Computed values

| Crystal | System | Theory | Remark | Result |
|---|---|---|---|---|
| H/Ge(001)-(2×1), H-covered everywhere but the reaction site | reaction SnH2* → Sn* + H2(g) (elimination from an adsorbed fragment; the group's H leaves with one of its own H atoms) bridging neighbouring atoms of two dimers in one row (Ge and Ge), 2.56 nm² cell | HSE06-D3(BJ)//r2SCAN+rVV10 with a CCSD(T) cluster correction | not checked against measurements; includes a rearrangement after desorption | ΔE_des of the gaseous product -0.34 eV |
| zinc-blende-structure ZnS(110), clean | etch step *SH + *SH → *S + H2S(g) (H2S forming from SH and a neighbouring SH; once the site has reacted with 2 HBr), 1.22 nm² cell | rev-vdW-DF2//r2SCAN+rVV10 | not checked against measurements; a better way to the gas may need less | energy change on desorption of the gaseous product 0.93 eV |
| bare rutile TiO2(110) | etch step *Ti + *OH + HF(g) → *Ti-F + H2O(g) (HF turning OH into H2O; once the site has reacted with 1 HF), 1.15 nm² cell | r2SCAN+rVV10 | not checked against measurements; a better way to the gas may need less; sensitive to the slab's thickness | energy change on desorption of the gaseous product 1.76 eV |
| hydroxylated hexagonal La₂O₃(0001) (10.0 OH nm⁻²) | reaction O-H* + O-Ti(NMe2)3* → (O)2Ti(NMe2)2* + HNMe2 (later ligand exchange; following O-H* + Ti(NMe2)4 → O-Ti(NMe2)3* + HNMe2; the grafted Ti is bonded to one O and one OH of the surface), 1.20 nm² cell | HSE06-D3(BJ)//r2SCAN+rVV10 | not checked against measurements; includes a rearrangement after desorption; other bonds change too | ΔE_des of the gaseous product -0.14 eV |
| β-Si₃N₄(0001) surface with 6.0 NH₂ groups and 6.0 NH groups per nm² | etch step (*N)SiF3 + CHF3(g) → *N(CHF2) + SiF4(g) (CHF3 breaking the last Si-N back bond; once the site has reacted with 2 HF), 1.50 nm² cell | RPBE//r2SCAN+rVV10 | not checked against measurements; a better way to the gas may need less | E_des of the gaseous product -0.32 eV |
| α-cristobalite SiO₂(101) with 4.9 single Si-OH groups per nm² | reaction O-Sb(OEt)2* + Sb(SiMe3)3 → O-Sb(OEt)(Sb(SiMe3)2)* + SiMe3(OEt) (ligand swap with a co-reactant; following O-H* + Sb(OEt)3 → O-Sb(OEt)2* + EtOH; the grafted Sb is bonded to one O of the surface), 1.63 nm² cell | HSE06-D3(BJ)//r2SCAN+rVV10 | not checked against measurements; includes a rearrangement after desorption | ΔE_des of the gaseous product -0.22 eV |
| Co(0001) with 1.2 F per nm² on its terrace | etch step *Co + *F → CoF(g) (the Co is an adatom, and takes F from the terrace), 0.84 nm² cell | r2SCAN+rVV10 | not checked against measurements; its electronic state is in doubt; the open-shell product is less sure | ΔE_des of the volatile product from its most stable adsorbed configuration located 4.03 eV |
| clean In₀.₅Ga₀.₅As(110) surface | etch step *AsH2 + *AsH → *As + AsH3(g) (AsH3 forming from AsH2 and a neighbouring AsH; once the site has reacted with 3 HCl), 1.46 nm² cell | rev-vdW-DF2//r2SCAN+rVV10 | not checked against measurements; includes a rearrangement after desorption; other bonds change too; the alloy is an ordered stand-in; the product's form varies between like surfaces | E_des of the gaseous product -0.25 eV |
| clean TiN(100) | etch step *NH2 + *NH → *N + NH3(g) (NH3 forming from NH2 and a neighbouring NH; once the site has reacted with 3 HBr), 1.16 nm² cell | RPBE//r2SCAN+rVV10 | not checked against measurements; its electronic state is in doubt; the reference surface relaxed to a lower form | energy change on desorption of the gaseous product 0.51 eV |
| clean GaP(110) | etch step *Ga + *PH2 + HBr(g) → *Ga-Br + PH3(g) (HBr turning PH2 into PH3; once the site has reacted with 2 HBr), 1.25 nm² cell | r2SCAN+rVV10 | not checked against measurements; a better way to the gas may need less | energy change on desorption of the gaseous product 1.02 eV |
| H-covered Si(111) with one adatom bound to each topmost Si | etch step (*Si)3SiH + Br(g) → (*Si)3Si• + HBr(g) (Br• taking H), 1.15 nm² cell | HSE06-D3(BJ)//r2SCAN+rVV10 with a CCSD(T) cluster correction | not checked against measurements; the product is barely a minimum | E_des of the gaseous product 0.12 eV |
| Si₀.₅Ge₀.₅(100) surface with OH on the Si atom and H on the Ge atom of every dimer, on alternating sides of the dimer row | etch step (*GeH)(*Si)2Si(OH) + HF(g) + H2O(g) → (*GeH)(*Si)SiF(OH) + *SiH + H2O(g) (HF breaking the Si-Si back bond, with H2O as the proton's relay), at the Si that starts bonded to O at 1.66, Si at 2.35, Si at 2.36 and Ge at 2.47 Å, whose 2.35 Å bond breaks, 1.22 nm² cell | HSE06-D3(BJ)//r2SCAN+rVV10 with a ωB97M-V cluster correction | not checked against measurements; a better way to the gas may need less; one random arrangement of the alloy; other bonds change too | E_des of the gaseous product 0.46 eV |
| otherwise adsorbate-free InN(10-10) surface | reaction NH3(g) + C2H5* → NH2* + C2H6(g) (exchange with a surface group; the molecule's H atom bonds to the surface group's C atom, and the rest of the molecule stays on the surface) at a surface In atom, a neighbouring N bears H, 1.61 nm² cell | rev-vdW-DF2//r2SCAN+rVV10 | not checked against measurements; includes a rearrangement after desorption | ΔE_des of the gaseous product -0.36 eV |
| GaN(10-10) surface with one NH₂ bonded to each topmost Ga atom and one H to each topmost N atom | reaction NH2* + H2O2 → OOH* + NH3 (surface group's replacement), 0.99 nm² cell | r2SCAN+rVV10 | not checked against measurements; includes a rearrangement after desorption | energy required to desorb the gaseous product -0.40 eV |
| clean GaAs(110) surface | etch step *Ga + *AsH2 + HF(g) → *Ga-F + AsH3(g) (HF turning AsH2 into AsH3; once the site has reacted with 2 HF), 1.35 nm² cell | r2SCAN+rVV10 | not checked against measurements; a better way to the gas may need less | E_des of the gaseous product 1.11 eV |
| chlorinated monoclinic HfO₂(-111) surface at a Cl coverage of 9.2 nm⁻² | ligand transfer Cl* + H(Me2amd) → Me2amd* + HCl (Me2amd = N,N'-dimethylacetamidinate), which hands Me2amd to a top Hf atom (originally bonded to 4 O and 3 Cl), 1.31 nm² cell | r2SCAN+rVV10 | not checked against measurements; a far lower form of the product probably exists; a surface atom is also pulled from its site; includes a rearrangement after desorption; includes the strain of a crowded layer; the product has a lower form | energy change on desorption of the gaseous product -0.08 eV |
| RuAl(110) surface carrying 4.0 Cl atoms per nm² on its terrace | etch step *RuCl + *Cl → RuCl2(g) (the Ru is an adatom, and takes Cl from the terrace), 1.00 nm² cell | r2SCAN+rVV10 | not checked against measurements; its electronic state is in doubt; r2SCAN+rVV10's magnetism here may be an artefact; the open-shell product is less sure; the product is barely a minimum | energy change on desorption of the gaseous product 4.02 eV |